Calculated properties

## HfNi7 (P-6m2)
SCAN results
remark: doubtful: it includes the strain energy of another functional's geometry
ΔE_f: -0.1 eV per atom

## tetragonal KAu2P (I-42d)
PBEsol results
ΔE_f: -0.3 eV per atom

## tetragonal ZrTiCo2 (P4/mmm), ordered, space group P4/mmm, 67% unlike pairs
PET-OMat-S (machine-learned potential) results
ΔE_f: -0.3 eV per atom

## orthorhombic Ni2CuAl6 (Immm)
MACE-MPA-0 (machine-learned potential) results
ΔE_f: -0.4 eV per atom

## Sc5Co4Ga (P4/mmm)
PET-OMat-S (machine-learned potential) results
ΔE_f: -0.4 eV per atom

## Li2AgSb (Amm2)
LDA results
remark: doubtful: it includes the strain energy of another functional's geometry
ΔE_f: -0.1 eV per atom

## cubic CsAsCl6 (F-43m)
MS-B86bl results
ΔE_f: -0.9 eV per atom

## trigonal HfNbSe2Te2 (P3m1)
rVV10 results
ΔE_f: -0.8 eV per atom

## trigonal BaRhSbO6 (P-31c)
MACE-MPA-0 (machine-learned potential) results
ΔE_f: -1.7 eV per atom

## triclinic WSn2S4Se2 (P-1), P-1-ordered
rVV10 results
ΔE_f: -0.4 eV per atom

## tetragonal La2Ga2In2O (I4/mmm)
SevenNet-l3i5 (machine-learned potential) results
ΔE_f: -0.9 eV per atom

## monoclinic C18H16O2 (P21/c)
HSE06+D3(BJ) results
remark: doubtful: it includes the strain energy of another functional's geometry
ΔE_f: -0.1 eV per atom

## Ti2Co3Cu (R-3m)
PBEsol results
ΔE_f: -0.2 eV per atom

## tetragonal La2LuScGa4 (P4/mmm)
r2SCAN results
ΔE_f: -0.6 eV per atom

## monoclinic Ba2WAgO6 (C2/m)
BEEF-vdW results
remark: doubtful: it includes the strain energy of another functional's geometry
ΔE_f: -2.2 eV per atom

## hexagonal SrLiAs (P63/mmc)
PBEsol results
ΔE_f: -1.0 eV per atom

## tetragonal Zr4NO (I41md)
PBEsol results
ΔE_f: -1.7 eV per atom

## Ti3Rh6SnPb2 (Immm)
PBEsol results
ΔE_f: -0.6 eV per atom

## orthorhombic Pt2RhCoAl4 (Cmmm)
HSE06 results
remark: doubtful: it includes the strain energy of another functional's geometry
ΔE_f: -1.0 eV per atom

## tetragonal Pd4Ag2ZnHg (P4/mmm)
rMS-RPBEl results
ΔE_f: -0.2 eV per atom

## orthorhombic VIrCoNi (Pmmm)
LDA results
ΔE_f: -0.3 eV per atom

## tetragonal CaAu4In2 (I4/mmm)
PBEsol results
ΔE_f: -0.4 eV per atom

## tetragonal DySnO (P4/nmm)
MACE-MPA-0 (machine-learned potential) results
remark: not the ground state
ΔE_f: -2.3 eV per atom

## monoclinic Ta2Ni2Zn3 (C2/m)
MACE-MPA-0 (machine-learned potential) results
ΔE_f: -0.1 eV per atom

## InScB2N4 (I-42m)
MACE-MPA-0 (machine-learned potential) results
ΔE_f: -0.4 eV per atom

## orthorhombic LaZrNO2 (Pmma)
r2SCAN results
ΔE_f: -3.0 eV per atom

## hexagonal Lu3NiGa2Mg3 (P-62m)
r2SCAN results
ΔE_f: -0.4 eV per atom

## Hf2MoMn3 (R-3m)
MACE-MPA-0 (machine-learned potential) results
ΔE_f: -0.3 eV per atom

## hexagonal Hf5Al4 (P63/mcm)
PET-OMat-S (machine-learned potential) results
ΔE_f: -0.3 eV per atom

## orthorhombic InGa3AsSb3 (Amm2)
MS2 results
remark: doubtful: it includes the strain energy of another functional's geometry
ΔE_f: -0.1 eV per atom

## Mg4HfTiO8 (P-1)
PBEsol results
ΔE_f: -3.0 eV per atom

## HfMn2Zn3 (P4/mmm)
HSE06 results
remark: not the ground state
ΔE_f: -0.1 eV per atom